Calculations on Al3Ti2 (space group #12) with DFT (PBEsol) yield a heat of formation of -0.39 eV atom⁻¹.